Calculated properties

a mean-field microkinetic model on RPBE//rev-vdW-DF2 (worse than guessing on published processes) gives thermally activated (plasma-free) ALD of CoSi₂ on CoSi₂(110) exposing both Co and Si, exposures in the order CoCl₂, SiHCl₃, H₂ (doses: 10 Pa for 2 s then 100 Pa for 10 s then 100 Pa for 10 s, with 5 s purges) (remark: this model missed its lab check; growth may be false or begin too cold, as the functionals may put it too far downhill; growth from the precursor alone may be false; some by-products' volatility is assumed; etching) a net Co deposition per ALD cycle at 300 °C of -0.28 atoms/nm² and a net Si deposition per ALD cycle at 300 °C of -0.57 atoms/nm².

a mean-field microkinetic model on optB88-vdW//rev-vdW-DF2 (worse than guessing on published processes) predicts that Co on Co(0001) by thermal ALD, Co(Me-amd)2/CH₃OH (doses: 10 Pa for 2 s then 100 Pa for 10 s, with 5 s purges, Me-amd: N,N'-dimethylacetamidinate) (remark: this model missed its lab check; the model has no sink for the precursor's carbon, so any that stays limits growth; saturation is unsure, as dense layers rebuild the surface; no growth of Co, with solid C favoured; that may be false, as this functional puts deposition too far uphill) has a net Co deposition per ALD cycle at 100 °C of 0.00 atoms/nm², a net Co deposition per ALD cycle at 200 °C of 0.00 atoms/nm², a net Co deposition per ALD cycle at 300 °C of 0.00 atoms/nm² and a net Co deposition per ALD cycle at 400 °C of 0.00 atoms/nm².